Computed values

According to r²SCAN with HSE06 band edges, strontium-site lithium in ordered Sr$_{0.5}$Ca$_{1.5}$Ge (Pmc2$_{1}$) (defect formation energy minimized over growth conditions) has an E$_{form}$ (E$_{F}$ at midgap) of 0.55 eV. At the DFT-r2SCAN level, the CaAgF$_{3}$ (001) surface (Pnma) (outermost layer 2 F, subsurface F, from the bulk band edges) shows an ionization potential (IP) of 6.2 eV. At the r²SCAN with HSE06 band edges level, Zr vacancy in orthorhombic-I ZrO2 (Pbca) (in the growth that favours it most) (remark: further charges may be stable) shows an E$_{form}$ at the VBM (q = +2) of 4.44 eV, an E$_{form}$ at the VBM (q = +1) of 5.52 eV, an E$_{form}$ at the VBM (q = 0) of 6.78 eV, an E$_{form}$ at the VBM (q = -1) of 8.25 eV, an E$_{form}$ at the VBM (q = -2) of 10.22 eV and an E$_{form}$ at the VBM (q = -4) of 13.92 eV. At the r²SCAN+rVV10 level, Hf2NbTe2 (I4/mmm) shows a layer strain upon isolation from the bulk of 0.0 %, an interlayer distance in the bulk crystal of 9.03 angstrom and a minimum interatomic separation between neighbouring layers of 4.02 angstrom. According to r²SCAN+rVV10 with HSE06 band edges, praseodymium-site terbium in Cs$_{3}$Pr$_{2}$PmS$_{6}$ (C2/m) (remark: 4f levels left out) has a (+2/+1) charge transition level above the VBM of 0.12 eV, a (+2/+1) charge transition level below the CBM of 2.89 eV, a (+1/0) charge transition level above the VBM of 0.19 eV and a (+1/0) charge transition level below the CBM of 2.81 eV. At the r²SCAN with HSE06 band edges level, barium-site potassium in BaAgSF (P4/nmm) (defect formation energy minimized over growth conditions) shows an E$_{form}$ at the VBM (q = 0) of 0.97 eV and an E$_{form}$ at the VBM (q = -1) of 1.04 eV. According to DFT-r2SCAN, the Ca$_{2}$CuF$_{8}$ (110) surface (C2/m) (outermost layer F, subsurface F and Ca, from the bulk band edges) (remark: The electron affinity lies outside the usual range, so it may be wrong) has an EA of 8.1 eV. According to DFT-r2SCAN, the Zr$_{6}$TiBi$_{2}$ (11$\bar{2}$0) surface (P$\bar{6}$2m) (outermost layer Zr, subsurface 2 Zr) has an E$_{vac}$ − E$_{F}$ of 3.4 eV. At the r²SCAN+rVV10 level, the (001) surface of CsCuBr3 (C2221) (ending in Br over Cu, from the bulk band edges) shows an EA of 6.4 eV. At the DFT-HSE06 level, the thortveitite-type Mg$_{2}$As$_{2}$O$_{7}$ (110) surface (C2/m) (outermost layer 2 O, subsurface Mg, from the bulk band edges) shows an EA of 3.4 eV. According to PBE0, a chlorine–sulfur defect pair (Cl$_{O}$–S$_{O}$) in monoclinic Ga$_{2}$O$_{3}$ has a pair binding energy (energy cost of separating the pair) for Cl$_{O}^{•}$ + S$_{O}^{••}$ ⇌ (Cl$_{O}$-S$_{O}$)$^{•••}$ of -0.42 eV and a pair binding energy (energy cost of separating the pair) for Cl$_{O}^{•}$ + S$_{O}^{×}$ ⇌ (Cl$_{O}$-S$_{O}$)$^{•}$ of 0.01 eV. According to r²SCAN+rVV10, Ca$_{5}$O$_{4}$(OH)$_{2}$ (P$\bar{3}$m1) has a convex hull distance ΔE$_{hull}$ of 18 meV per atom, a cohesive energy (E$_{coh}$) of 5.32 eV/atom and a mass density of 3.04 g cm⁻³.